Compound	Symmetry	Theory	Volume [Å³ per atom]
ZrNb₂N₃	P6̄m2	r2SCAN meta-GGA	11.1